BaZn$_{3}$Al$_{2}$ (Cmcm) / r2SCAN+rVV10 / ρ 5.31 g/cm3 / energy above the convex hull of competing phases 26 meV/atom / cohesive energy E$_{c}$ 2.71 eV atom⁻¹ / Fermi-level density of states 0.28 per eV per atom
K$_{2}$CeMnO$_{4}$ (P2/c) / r2SCAN+U / ρ 4.53 g/cm3 / energy above the convex hull of competing phases 40 meV/atom
UCo$_{2}$Ge$_{2}$ (I4/mmm) / DFT (r2SCAN) / ρ 10.39 g/cm3 / energy above the convex hull of competing phases -89 meV/atom / cohesive energy E$_{c}$ 4.94 eV atom⁻¹ / Fermi-level density of states 0.49 per eV per atom
Sr6CdHf(BO3)6 (R-3) / DFT (r2SCAN) / ρ 4.83 g/cm3 / energy above the convex hull of competing phases -2 meV/atom / cohesive energy E$_{c}$ 6.33 eV atom⁻¹
TbFe4Al8 (I4/mmm) / DFT (r2SCAN) / ρ 5.23 g/cm3 / energy above the convex hull of competing phases -27 meV/atom / Fermi-level density of states 0.48 per eV per atom
AsSeS (C2/m) / vdW-DF-cx / ρ 4.73 g/cm3 / energy above the convex hull of competing phases 73 meV/atom / Fermi-level density of states 0.05 per eV per atom
ScHfSb (P4/nmm) / DFT (r2SCAN) / ρ 8.36 g/cm3 / energy above the convex hull of competing phases 20 meV/atom / Fermi-level density of states 0.82 per eV per atom
rock-salt magnesium selenide (Fm$\bar{3}$m) / r2SCAN+rVV10 / ρ 4.23 g/cm3 / energy above the convex hull of competing phases -720 meV/atom / cohesive energy E$_{c}$ 3.73 eV atom⁻¹; vs experimental value: density = 4.21 g/cm³ (rock salt); MgSe (phase not stated): cohesive energy = 662 kJ/mol, or 3.43 eV per atom (heats of formation)